{"compound": "amorphous HfO2 with 6.7 × 10¹⁴ F atoms/cm²", "system": "tricarbonyl(trimethylenemethane)ruthenium adsorbed on a full inhibitor layer of aniline (bound by aniline → aniline*; 3.3 per nm²), 1.19 nm² supercell", "method": "rev-vdW-DF2//r²SCAN+rVV10", "remark": "not checked against measurements; one patch of a glass that a learned potential made; the slab has a lower form", "molecular adsorption energy (negative if bound) [eV]": -0.52}
{"compound": "β-Si3N4(0001) with 6.0 OH and 6.0 NH per nm², carrying the product of O-H* + Mo(C6H6)2 → O-Mo(C6H6)(C6H6·H)*", "system": "H2 adsorbed, 1.50 nm² supercell", "method": "r²SCAN+rVV10", "remark": "not checked against measurements; the slab has a lower form", "molecular adsorption energy (negative if bound) [eV]": -0.08}
{"compound": "hydroxylated monoclinic ZrO2(-111), with 4.5 bridging OH per nm², carrying the product of O-H* + Mo(NMe2)4 → O-Mo(NMe2)3* + HNMe2", "system": "H2 adsorbed, 1.33 nm² supercell", "method": "r²SCAN+rVV10", "remark": "not checked against measurements; a bond of the adsorbed molecule is much longer than in the gas; includes a rearrangement of the surface; the precursor's own reaction is doubtful", "molecular adsorption energy (negative if bound) [eV]": -0.23}
{"compound": "pristine Ru(0001)", "system": "tricarbonyl(trimethylenemethane)ruthenium adsorbed on a full inhibitor layer of acetone (bound by acetone → C3H5O* + ½ H2; 4.4 per nm²), 1.57 nm² supercell", "method": "rev-vdW-DF2//r²SCAN+rVV10", "remark": "not checked against measurements; it binds more strongly between the inhibitors", "molecular adsorption energy (negative if bound) [eV]": -0.61}
{"compound": "methylated amorphous SiO2 (a model of SiOCH), with 2.8 Si-CH3 and 1.4 OH per nm², carrying the product of O-H* + CoCp2 → O-Co(C5H5)* + CpH", "system": "H2 adsorbed, 1.45 nm² supercell", "method": "optB88-vdW//r²SCAN+rVV10", "remark": "not checked against measurements; one patch of a glass that a learned potential made; the precursor's own reaction is doubtful; the slab may have a lower form", "molecular adsorption energy (negative if bound) [eV]": -0.64}
{"compound": "pristine W(110)", "system": "HfCl4 adsorbed on a full inhibitor layer of imidazole (bound by imidazole → C3H3N2* + ½ H2; 6.1 per nm²), 1.48 nm² supercell", "method": "r²SCAN+rVV10", "remark": "not checked against measurements", "molecular adsorption energy (negative if bound) [eV]": -1.15}
{"compound": "pristine Cu(111)", "system": "bis(cyclopentadienyl)dimethylhafnium adsorbed on a full inhibitor layer of butanethiol (bound by BuSH → C4H9S* + ½ H2; 6.1 per nm²), less one molecule per cell,, 1.48 nm² supercell", "method": "rev-vdW-DF2//r²SCAN+rVV10", "remark": "not checked against measurements", "molecular adsorption energy (negative if bound) [eV]": -0.51}
{"compound": "amorphous Al2O3 with 7.2 OH per 100 Å² of surface", "system": "trimethylindium adsorbed on a full inhibitor layer of (dimethylamino)trimethylsilane (bound by SiMe3(NMe2) + H* → SiC3H9* + C2H7N; 2.7 per nm²), less one molecule per cell,, 1.11 nm² supercell", "method": "HSE06-D3(BJ)//r²SCAN+rVV10", "remark": "not checked against measurements; one patch of a glass that a learned potential made; the slab has a lower form", "molecular adsorption energy (negative if bound) [eV]": -1.35}